Simulation summary

Formula & Space group & Case & Method & Calculated band gap E$_{g}$ [eV] \\
\hline
Cu$_{5}$Ge(100) slab & Cmmm & 7.3 Å film & hybrid DFT (HSE06) & 0.0 \\
SrBiAs(001) slab & Cmcm & 6.5 Å film & DFT (PBEsol) & 0.0 \\
TiV$_{5}$(100) slab & Cmmm & 6.5 Å film & hybrid DFT (HSE06) & 0.0 \\
Ga$_{2}$AlB$_{2}$As$_{5}$(010) slab & Cm & 3.7 Å film & hybrid DFT (HSE06) & 2.1 \\
Ta$_{5}$Ru$_{3}$ & P4/mmm & - & r2SCAN+SOC & 0.0 \\
Sc$_{2}$CrF$_{8}$ & C2/m & - & HISS & 5.3 \\
Ni$_{3}$Ge(100) slab & Pmmn & 8.1 Å film & DFT (LDA) & 0.0 \\
CsIF & I4/mmm & - & hybrid DFT (HSE06) & 3.0 \\
Mg2Cd3S2Se3 & Cm & (010) surface, 6.3 Å film & HISS & 3.4 \\
CaLa$_{3}$InSnGe$_{4}$ & Pm & - & DFT (r2SCAN) & 0.0 \\
NiAgAl$_{3}$(11$\bar{2}$0) slab & R3m & 7.1 Å film & HSE12s & 0.0 \\
LiScAuAl(110) slab & F$\bar{4}$3m & 6.8 Å film & hybrid DFT (HSE06) & 0.0 \\
ordered Ga$_{0.6}$Al$_{0.4}$P$_{0.6}$Sb$_{0.4}$(11$\bar{2}$0) slab & R3m & 6.1 Å film & HISS+SOC & 1.0 \\
CaTiF$_{6}$(010) slab & C2/m & 11.6 Å film & HISS & 7.1 \\
Y$_{3}$Rh$_{2}$NiIn$_{3}$(10$\bar{1}$0) slab & P$\bar{6}$2m & 12.8 Å film & DFT (LDA) & 0.0 \\
Sc$_{6}$Zn$_{6}$Sn$_{2}$Si & C2/m & - & WC & 0.0 \\
Sr$_{3}$Al$_{2}$Ge$_{2}$ & - & thin (010)-oriented layer, about 7 Å thick & hybrid DFT (HSE06) & 0.0 \\
CsMgAgS2 & Cmme & - & optB88-vdW & 2.5 \\
Mg$_{4}$La$_{2}$PtPd(010) slab & Amm2 & 4.3 Å film & HISS & 0.0 \\
ordered NbCoSi$_{0.5}$Ge$_{0.5}$ & P$\bar{4}$m2 & - & hybrid DFT (HSE06) & 1.7 \\
Hf$_{2}$AgCu(110) slab & P4mm & 9.4 Å film & hybrid DFT (HSE06) & 0.0 \\
Y$_{2}$Pd$_{12}$BiSb & I4/mmm & - & DFT (PBEsol) & 0.0 \\
Ru$_{2}$Co$_{3}$ & - & thin (100)-oriented layer, about 11 Å thick ({211} on the underlying cubic axes), with Ag for the outermost Ru & hybrid DFT (HSE06) & 0.0 \\
ordered Ba$_{0.5}$Sr$_{0.5}$PtAl$_{6}$ & I4/mmm & - & DFT (PBEsol) & 0.0 \\